{"compound": "trigonal Hf2N2S", "space_group": "P-3m1", "method": "r²SCAN", "ε(0)": 23}